DFT results

MeOH adsorbed on amorphous Si3N4 with 4.3 NH2 and 4.3 NH per nm² (coverage 0.86 per nm², intact) was studied in r2SCAN+rVV10 (remark: one small patch, and a learned potential made the glass; the surface is metastable, as it has a lower form), where its shortest O-H···N hydrogen bond length, from adsorbate H to acceptor N equals 1.95 Å, its largest Δr(O–H) upon adsorption equals 0.024 Å, its largest Δr(C–H) upon adsorption equals 0.008 Å and its largest Δr(C–O) upon adsorption equals -0.004 Å. the fifth transition state in the aqueous cleavage of the Si-N bond of Si(NH2)2-NH in the ring Si(NH2)2NH(SiH2NH)2 (a cluster model of silicon nitride) by water (helped by H3PO4) (3 further explicit waters, etchant at 1 mol/L, associative path; at this point: Si-N breaks) was studied in B3LYP-D4/C-PCM, where its Si–N_LG distance (LG: leaving group) equals 2.500 Å and its magnitude of the imaginary wavenumber equals 152 1/cm. the reaction CClBrI(g) → CClI(g) + Br(g) was studied in B2GP-PLYP-D3(BJ)//ωB97X-D3(BJ) (remark: not checked against measurements), where its BDE(0 K) equals 2.42 eV. Within PBEsol ΔSCF on r2SCAN+rVV10 geometries, a surface Ir atom (bonded to 9 Ir, and to N of the adsorbate; 1.0 Å below the adsorbate-free surface's top heavy atom; one of 2 alike) beside intact adsorbed Hf(NMe2)4 on O-covered Ir(111) (0.25 ML, fcc sites, 2×2) (coverage 0.98 per nm²) (remark: its lab check passed, but had no case like this) is found to have an Ir 4f7/2 BE (vs. E_F, one-point calibration to experiment) of 60.47 eV and an Ir 4f7/2 relative binding energy (substrate line set to zero) of -0.33 eV. Within RPBE//r2SCAN+rVV10, the reaction Hf(acac)4* + 4 H* (on O) → Hf vacancy holding 4 H + Hf(acac)4(g) at a top Hf atom (originally bonded to 5 O) on clean a-HfO₂ (1.19 nm² cell) (remark: not checked against measurements; a state may be metastable; crowded by its periodic images; one patch of a glass that a learned potential made) is found to have a desorption energy of the volatile etch product of -0.99 eV. bcc Mo(100) with one adsorbed Mo atom per cell (159 Å² surface cell) was studied in PBEsol + Boltzmann transport (remark: the same calculation in r2SCAN missed its lab check; the bare face reconstructs in this cell), where its complement of the specularity parameter, 1 - p (0 for specular scattering) equals 0.715, its one surface's contribution to (ρ − ρ_0)d in a thick film equals 8.76 μΩ cm nm, its cross section for diffuse scattering per defect equals 14.6 Å² and its rise in ρd above the clean-surface value, normalised to one defect per nm² equals 1.78 μΩ cm nm. Within transition-state theory on RPBE//r2SCAN+rVV10, the etch step (*Ge)GeF3 + HF(g) → *GeH + GeF4(g) (HF breaking the last Ge-Ge back bond; once the site has reacted with 2 F2) on (100) germanium with a 2×1 dimer reconstruction and every dimer atom singly F-terminated (1.28 nm² cell) (remark: r2SCAN+rVV10 missed its lab check on barriers; a higher saddle may lie on the way) is found to have a log₁₀ of the barrier-crossing rate (s⁻¹ per free site) from the gas phase at 25 °C and 1 Torr of -25.9, a log₁₀ of the barrier-crossing rate (s⁻¹ per free site) from the gas phase at 250 °C and 1 Torr of -13.6, a log₁₀ of the barrier-crossing rate (s⁻¹ per free site) from the gas phase at 600 °C and 1 Torr of -6.9 and a base-10 logarithm of the first-order rate constant in s⁻¹ for reaction of the adsorbed reactant at 25 °C of -17.8. Within r2SCAN on HSE06 geometries, Ti on Si's site next to a vacancy of Si in 4H-SiC (P63mc) (4H polytype, charge -3, spin 1/2, on the hexagonal site of Si and the quasi-cubic site of Si, about C1 symmetry, nucleus: C with 3 Si at 1.83 Å, with the most spin) (remark: in a test radical the isotropic part was over 25% off the all-electron value) is found to have a carbon-13 contact hyperfine coupling of 168 MHz and a dipolar ¹³C hyperfine coupling constant T (A∥ = a_iso + 2T) of 60.7 MHz.